First-principles data

LaTaN2O in Fmmm (+0.75% biaxial strain in the (001) plane) was studied in r²SCAN, where its average electron effective mass equals 0.38 m_0.
tetragonal lead(II,IV) oxide (under biaxial strain of -1% in the (100) plane) was studied in r²SCAN, where its average electron effective mass equals 0.38 m_0.
Within rev-vdW-DF2, trigonal Al2 Ca2 Se3 Te2 in P-3m1 is found to have an average electron effective mass of 0.36 m_0.
Within r²SCAN, Mg2PbS3 in P-3m1 is found to have an average electron effective mass of 0.42 m_0.
Al4B3P7 in Imm2 (on the lattice of Al4B3As7) was studied in r²SCAN (remark: doubtful), where its average electron effective mass equals 0.34 m_0.
cubic Ba1 La1 O6 Ru1 Sr1 in F-43m was studied in OFR2 (remark: not the ground state), where its average electron effective mass equals 0.73 m_0.
Mg2CuGaSe4 in Ama2 was studied in r²SCAN, where its average electron effective mass equals 0.13 m_0.
Within HSE03, C12H32N2S9 in C2 (remark: doubtful) is found to have an average electron effective mass of 5.06 m_0.
LuInSe2 in R3m was studied in vdW-DF, where its average electron effective mass equals 0.42 m_0.
rhombohedral Li2 O6 Si1 Te1 in R3 was studied in GGA-PBEsol, where its average electron effective mass equals 0.65 m_0.
Os4Si3Ge3 in C222 was studied in DFT-LDA (remark: doubtful), where its average electron effective mass equals 1.73 m_0.
rhombohedral Cd3 Hg1 S7 Zn3 in R3m was studied in r²SCAN, where its average electron effective mass equals 0.16 m_0.
trigonal F6 Li1 Ti1 Tl1 in P312 was studied in DFT-LDA (remark: doubtful), where its average electron effective mass equals 7.50 m_0.
monoclinic C9H3I2NO2S in C2/c was studied in r2SCAN+D4 (remark: doubtful), where its average electron effective mass equals 5.16 m_0.
Within DFT-LDA, cubic O8 Ti1 Zr3 in P-43m (remark: doubtful) is found to have an average electron effective mass of 2.36 m_0.
triclinic Pd1 S6 Ti2 in P-1 was studied in DFT-LDA (remark: doubtful: the gap is so narrow that the bands may be inverted), where its average electron effective mass equals 0.30 m_0.
trigonal In1 N2 Sc1 in P3m1 was studied in r²SCAN, where its average electron effective mass equals 0.16 m_0.
tetragonal Bi1 O4 Y1 in I4_1/amd (fixed YVO4 cell) was studied in GGA-PBEsol, where its average electron effective mass equals 0.21 m_0.
tetragonal C1 Cl1 N1 in I4mm (at 1.5 GPa) was studied in MS2, where its average electron effective mass equals 1.16 m_0.
Within HSE, α-PbO2-type SnO2 in Pbcn is found to have an average electron effective mass of 0.21 m_0. When SnO2 (P42/mnm) is measured, the electron mass is 0.3 m_e (density-of-states).
Within rev-vdW-DF2, C8H4I2O2 in C2/c is found to have an average electron effective mass of 1.26 m_0.
Within r²SCAN, rhombohedral Mg2 S1 Se4 Zn3 in R3m is found to have an average electron effective mass of 0.18 m_0.
Within WC, rhombohedral Br6 In2 Na1 Y1 in R3 is found to have an average electron effective mass of 1.19 m_0.
Within HSE06+D3, monoclinic C6H10Br2N2Pt in P2_1/c is found to have an average electron effective mass of 3.71 m_0.
Cs2SnCl2At2 in I4/mmm (at 1 GPa) was studied in mTASK, where its average electron effective mass equals 0.30 m_0.
trigonal As4 Ba3 Cu2 Mg2 in P-3m1 was studied in SCAN, where its average electron effective mass equals 0.63 m_0.
Rb4Te3Se in Pm was studied in rMS-RPBEl, where its average electron effective mass equals 1.00 m_0.
ferroelectric lithium tantalate (sheared by +1.12% between the [0001] and [11-20] axes) was studied in r²SCAN, where its average electron effective mass equals 1.03 m_0.
orthorhombic C8H6I2N2 in Pca2_1 was studied in r2SCAN+D3(BJ), where its average electron effective mass equals 1.49 m_0.
Within GGA-PBEsol, triclinic As2 Br1 Cl1 Sr4 in P-1 is found to have an average electron effective mass of 0.33 m_0.
triclinic Ge5 O16 Si3 in P1 was studied in HSE, where its average electron effective mass equals 0.45 m_0.
tetragonal Ba2 La2 O5 in P4/mmm was studied in r²SCAN, where its average electron effective mass equals 0.45 m_0.